Simulation summary

Task: estimate the mBEEF result for Hf2Pt2ZnCd (P-1) (remark: doubtful: it includes the strain energy of another functional's geometry).
Answer: energy of mixing from HfPtZn and HfPtCd in the Cmcm structure 7.576 meV/atom